Computed values

- CSi$_{13}$ (R3): r2SCAN meta-GGA average electron effective mass 0.27 m0
- ordered WS$_{1.25}$Se$_{0.75}$ (Pm), (001)-plane biaxial strain: +2%: SCAN average electron effective mass 0.40 m0
- ZrSi$_{2}$N$_{4}$ (Pm): DFT (PBE) (remark: doubtful: the k-points may have missed a band edge, or a crossing of bands) average electron effective mass 1.08 m0
- ordered Ge$_{1.5}$Si$_{1.5}$N$_{4}$ (Pm), under 6 GPa: DFT (PBEsol) average electron effective mass 0.39 m0
- LiScAs$_{2}$O$_{7}$ (C2), +2.4% [100] uniaxial strain: DFT (PBEsol) average electron effective mass 0.57 m0
- rock-salt LiCl (Fm-3m), at 6 GPa: DFT (PBE) average electron effective mass 0.42 m0
- rock-salt AgBr, (111)-plane biaxial strain: +0.5%: GFN1-xTB (tight binding) average electron effective mass 0.61 m0; vs experimental value: unstrained AgBr (Fm-3m): electron mass = 0.3 m_e (polaron mass, low magnetic field, approximate, cyclotron resonance)
- TaNbO$_{5}$ (I4mm), under 8 GPa: DFT (PBEsol) average electron effective mass 0.38 m0
- Ba3TiO5 (I4/mcm), at 8 GPa: DFT (PBEsol) average electron effective mass 1.23 m0
- ordered Sn$_{0.2}$Ge$_{0.8}$S$_{0.2}$Te$_{0.8}$ (R3m), (11-20)-plane biaxial strain: +1.5%: r2SCAN+rVV10 average electron effective mass 0.24 m0
- YGa$_{2}$BN$_{4}$ (P3m1): DFT-LDA average electron effective mass 0.24 m0
- W2Mo2S7Se (Pm), -1% biaxial strain in the (001) plane: GFN1-xTB (tight binding) (remark: doubtful: it relaxed to a cell whose proportions differ from the given one's by over 8%) average electron effective mass 0.90 m0
- ordered Ba$_{0.5}$Sr$_{0.5}$HfO$_{3}$ (R3m): revTPSS (remark: doubtful) average electron effective mass 0.47 m0
- ordered Ge$_{0.5}$Si$_{0.5}$O$_{2}$ (Cc), (001)-plane biaxial strain: -0.8%: DFT (PBE) average electron effective mass 0.55 m0
- Y$_{3}$Au$_{3}$Sb$_{4}$ (I-43d), (001)-plane biaxial strain: +2.4%: DFT (PBEsol) average electron effective mass 0.26 m0
- Sr$_{3}$HfZr$_{2}$O$_{9}$ (P4/mmm), -1% [001] uniaxial strain: rev-vdW-DF2 average electron effective mass 0.49 m0
- RbInS$_{2}$ (I-42d), under 1.5 GPa: DFT (PBEsol) average electron effective mass 0.30 m0
- wurtzite CdTe (P6$_{3}$mc), (0001) biaxial strain, ε$_{∥}$ = +3%, ε$_{⊥}$ = 0: revPBE average electron effective mass 0.05 m0; vs experimental value: unstrained CdTe (F-43m): electron mass = 0.11 m_e (density-of-states)
- ordered Sc$_{0.6}$In$_{0.2}$Ga$_{0.2}$N (I4mm): DFT-LDA average electron effective mass 0.26 m0
- HfGeTi$_{2}$O$_{8}$ (Pmm2), (001)-plane biaxial strain: -1%: rev-vdW-DF2 average electron effective mass 0.56 m0
- YScGaN3 (P3m1), -1.5% biaxial strain in the (0001) plane: DFT (PBE) average electron effective mass 0.36 m0
- Pb2TiSnO6 (P4mm): DFT (PBEsol) (remark: doubtful) average electron effective mass 0.76 m0
- SnCdSe$_{2}$, atomically thin sheet, uniaxial ε = +3% along the shortest lattice translation: r2SCAN meta-GGA average electron effective mass 0.33 m0
- SCl (Aea2): r2SCAN+rVV10 average electron effective mass 2.66 m0
- Li7NbO6 (R3), +2% biaxial strain in the (10-10) plane: DFT (PBEsol) (remark: doubtful) average electron effective mass 2.57 m0
- MgZn$_{5}$O$_{6}$ (R3), (0001) biaxial strain, ε$_{∥}$ = +2%, ε$_{⊥}$ = 0: DFT (PBE) average electron effective mass 0.18 m0
- ordered Ga$_{0.5}$Al$_{0.5}$P$_{0.5}$As$_{0.5}$ (P3m1), (0001) biaxial strain, ε$_{∥}$ = +1%, ε$_{⊥}$ = 0: DFT (PBEsol) average electron effective mass 0.15 m0
- CuI (P3m1), (0001)-plane biaxial strain: +1%: r2SCAN+D3(BJ) average electron effective mass 0.24 m0; vs experimental value: unstrained CuI (F-43m): electron mass = 0.33 m_e
- Pb$_{2}$B$_{2}$O$_{5}$ (P-1): mBJ average electron effective mass 0.82 m0
- Zn$_{4}$InScO$_{7}$ (P6$_{3}$/mmc), (0001) biaxial strain, ε$_{∥}$ = +3%, ε$_{⊥}$ = 0: DFT (PBE) average electron effective mass 0.19 m0
- CSiO4 (I41md): r2SCAN meta-GGA average electron effective mass 0.48 m0
- NaPF6 (Fm-3m): AM05 average electron effective mass 0.70 m0